{"compound": "LuCuO3", "space_group": "Pm-3m", "method": "TM", "atomic volume [Å³/atom]": 10.5}
{"compound": "Nb2Au3", "space_group": "I4/mmm, #139", "method": "DFT (PBEsol)", "atomic volume [Å³/atom]": 16.9}
{"compound": "HgZn3S2Se2", "space_group": "Pmm2, #25", "method": "Stillinger-Weber (force field)", "atomic volume [Å³/atom]": 22.5}
{"compound": "BaRuPtO6", "space_group": "P-31c", "method": "MACE-MPA-0 (machine-learned potential)", "atomic volume [Å³/atom]": 15.9}
{"compound": "TiBiO3", "space_group": "R-3c, #167", "method": "MACE-MPA-0 (machine-learned potential)", "atomic volume [Å³/atom]": 12.5}
{"compound": "Cd2HgS3", "space_group": "Imm2, #44", "method": "MACE-MPA-0 (machine-learned potential)", "atomic volume [Å³/atom]": 26.6}
{"compound": "TaNbN2", "space_group": "Cm, #8", "system": "P = 6 GPa", "method": "DFT (PBEsol)", "atomic volume [Å³/atom]": 12.5}
{"compound": "TeO2Br2", "space_group": "P4/mmm, #123", "method": "PET-MAD-S 1.6 (machine-learned potential)", "atomic volume [Å³/atom]": 24.1}
{"compound": "Ga6PAs5", "space_group": "C2", "system": "+3% uniaxial strain along [100]", "method": "DFT (r2SCAN)", "atomic volume [Å³/atom]": 22.6}
{"compound": "WSnSe4", "space_group": "Cm", "method": "r2SCAN+rVV10", "atomic volume [Å³/atom]": 23.9}
{"compound": "HfTa2WO10", "space_group": "P4", "system": "at 10 GPa", "method": "hybrid DFT (HSE06)", "atomic volume [Å³/atom]": 12.3}
{"compound": "CaMg5Se6", "space_group": "C2/m", "system": "-0.8% biaxial strain in the (100) plane", "method": "DFT (PBEsol)", "atomic volume [Å³/atom]": 20.8}